DFT results

[r2SCAN+D3(BJ)] HgO (space group P3221), +2% uniaxial strain along [11-20]: strain energy = 0.730 meV/atom, uniaxial stress (+ tensile, − compressive) = 0.827 GPa